- otherwise clean Si(001)-2×1, strained by −1.5% in its plane, reaction SiH2* → SiH* + H* (decomposition of an adsorbed fragment; the group's H moves to a surface Si atom that is two bonds from its site) bridging the two atoms of one dimer (Si and Si), 2.29 nm² cell: r2SCAN+rVV10 transition-state interatomic distance of the H–Si bond made in the reaction 1.66 Å, d(Si–H) at the TS (bond cleaved) 2.05 Å, lower bound on ν_imag at the transition state 811 cm^-1